DFT results

[MACE-MPA-0 (machine-learned potential)] MnFe9CoPt [I4/mmm, #139], ordering with I4/mmm symmetry, 100% of pairs unlike: polycrystalline shear modulus in the Voigt-Reuss-Hill approximation = 72.33 GPa, Hill-averaged Young's modulus = 191.2 GPa, largest normal-mode wavenumber at the simulation cell's Brillouin-zone center = 266.9 cm^-1, energy relative to the ordered P4mm structure = 14.04 meV/atom, polycrystalline Poisson's ratio ν (Hill average) = 0.322, longitudinal acoustic velocity (polycrystalline average) = 5.460 km s⁻¹
[HSE] MgZnPb2P4O16 [C2/m, #12], in the unit cell of MgZnSn2P4O16: calculated E_gap = 2.78 eV
[PET-OMat-S (machine-learned potential)] Cs2BaCd2Se4 [C2/m] (remark: without LO-TO splitting): ω_max(Γ) = 185 cm^-1
[DFT-LDA] RbKTiCl6 [I-4, #82], in the unit cell of RbKZrCl6 (remark: doubtful): hole conductivity effective mass (directional harmonic mean) = 3.068 m0
[rev-vdW-DF2] TeBr [C2/m], +3.38% shear strain between [010] and [100]: E_strained − E_unstrained = 1.599 meV/atom, tangential stress = 0.452 GPa
[r2SCAN+D3(BJ)] Nb2Mo3Se10 [Cm, #8]: calculated E_gap = 0.00 eV
[HSE06+D3] RuO4 [C2/c, #15]: average volume per atom = 16.4 Å³/atom
[GGA-PBEsol] Hf2Pt3Cu3 [Pmmm, #47]: formation energy per atom = -0.55 eV atom⁻¹
[MACE-MPA-0 (machine-learned potential)] Ru4PtNi [Cm, #8], ordering with Cm symmetry, 38% of pairs unlike: formation energy per atom = 0.08 eV atom⁻¹
[GGA-PBEsol] Mg2ZrTiO6 [R3, #146], under biaxial strain of +2% in the (11-20) plane: median optical transition energy = 6.950 eV, E_strained − E_unstrained = 7.182 meV/atom, mean in-plane normal stress in the tension-positive convention = 5.472 GPa
[GGA-PBEsol] CrPt5 [Pm], -1.2% uniaxial strain along [010]: net magnetic moment μ = 0.00 Bohr magnetons per atom
[HSE] LaCoSn6 [P4/mmm], at 0.5 GPa: average volume per atom = 25.9 Å³/atom
[mTASK] Na2AlNiO4 [P2/m, #10] (remark: not the ground state): maximum atom-resolved spin moment = 0.991 Bohr magnetons
[SCAN] Ag4Cd2SnGeS8 [Pm, #6], at p = 4.5 GPa: calculated direct band gap = 0.951 eV
[rev-vdW-DF2] Ag4Ga4Se7Te [P3m1, #156]: mean density of states in a window of roughly ±0.4 eV centred on EF = 0.475 states/eV per atom
[HISS] IrCo4Ag [P3m1]: mean density of states in a window of roughly ±0.2 eV centred on EF = 0.256 states/eV per atom, spin polarisation of the electronic states near the Fermi level = -1.10 %, maximum atom-resolved spin moment = 2.336 Bohr magnetons
[HSE] ScSbSe3, free-standing 2D crystal: calculated E_gap = 1.62 eV
[r²SCAN] YSc4Ru5 [P4/mmm] (remark: doubtful): mean density of states in a window of roughly ±0.2 eV centred on EF = 0.864 states/eV per atom
[GGA-PBEsol] CaPbAl2O5 [Cm, #8]: formation energy per atom = -2.62 eV atom⁻¹
[DFT-LDA] AlSeCl [Pmmn, #59], at p = 1 GPa: calculated E_gap = 1.08 eV
[r²SCAN] RhCo5 [P-62m]: mean density of states in a window of roughly ±0.2 eV centred on EF = 0.750 states/eV per atom, spin polarisation of the electronic states near the Fermi level = -70.67 %, polycrystalline shear modulus in the Voigt-Reuss-Hill approximation = 88.61 GPa, Hill-averaged Young's modulus = 235.9 GPa, c11 = 345.9 GPa, c12 = 207.5 GPa
[PET-MAD-S 1.6 (machine-learned potential)] HgCd2SnS4 [Cmmm, #65]: formation energy per atom = -0.51 eV atom⁻¹
[GGA-PBEsol] Au5Al3 [Cmmm]: formation energy per atom = -0.30 eV atom⁻¹
[GGA-PBEsol] NiRuGe2 [P21/m, #11]: average volume per atom = 13.5 Å³/atom